Computed values

crystal, method, remark, result
3C-SiC(001)/platinum ditelluride interface, r2SCAN with HSE06 band edges, this method failed its lab check, Schottky barrier Φ_n 0.28 eV; Schottky barrier Φ_p 1.94 eV
Bi on 3C-SiC(001), r2SCAN with HSE06 band edges, this method failed its lab check, Schottky barrier Φ_n 0.60 eV; Schottky barrier Φ_p 1.62 eV
platinum(111)/calcium carbonate (10−14) (calcite structure), r2SCAN+rVV10 with HSE06 band edges, -, Schottky barrier Φ_n 4.42 eV
germanium(001)/LaCu2 interface, r2SCAN with HSE06 band edges, this method failed its lab check, Schottky barrier Φ_n 0.31 eV; Schottky barrier Φ_p 0.34 eV
Fm-3m Co2FeAl(110) contact on Fd-3m magnesium aluminate (110), r2SCAN+rVV10 with HSE06 band edges, this method failed a lab check: a barrier's change between two metals on one substrate, Schottky barrier Φ_n 3.34 eV; Schottky barrier Φ_p 3.93 eV
"Ti5Si3 on Si(111), with segregated C", r2SCAN with HSE06 band edges, this method failed its lab check, Schottky barrier Φ_n 0.44 eV; Schottky barrier Φ_p 0.68 eV
monolayer MoSSe (Se side down)/gold(100) interface, r2SCAN+rVV10 with HSE06 band edges, "this method failed a lab check: a barrier's change between two contacts, against spectra", Schottky barrier Φ_n 0.947 eV; Schottky barrier Φ_p 1.00 eV
amorphous BeSiO3 in contact with 4H-SiC, r2SCAN with hybrid band edges, a learned potential made the glass; this method failed a lab check: barrier for electrons, conduction band offset (BeSiO3 relative to 4H-SiC) 2.472 eV